compound & case & theory & remark & result \\
\hline
OH-covered a-SiO2 with 4.1 OH nm⁻² & reaction O-H* + AlCl3 → O-AlCl2* + HCl (first ligand exchange), 1.45 nm² surface cell & RPBE//r²SCAN+rVV10 & r2SCAN+rVV10 missed its lab check on barriers; a lower path may exist; one patch of a glass that a learned potential made & activation barrier (from the adsorbed state) 0.80 eV; transition-state energy (relative to the separated reactants) -0.08 eV; reverse barrier (from the adsorbed products) 0.13 eV; overall barrier (largest rise from any state to a later one, desorption included) 0.80 eV \\
chlorine-terminated Si(001)-2×1 surface, in-plane strain −3.0% (positive = tensile) & reaction SiH4(g) + Cl* → H* + SiH3Cl(g) (exchange with a surface group; the two bonds swap partners) at a surface Si atom, 2.22 nm² surface cell & RPBE//r²SCAN+rVV10 & not checked against measurements & activation barrier (from the adsorbed state) 2.14 eV; transition-state energy (relative to the separated reactants) 2.25 eV; reverse barrier (from the adsorbed products) 1.21 eV \\